Computed values

## monoclinic Ca₂HfPbO₆ (010) [P2₁/c], 11.6 Å film
PBEsol results
ionization energy: 6.23 eV

## Fr2Se, (110) film, about 15 Å thick
TM results
ionization energy: 3.03 eV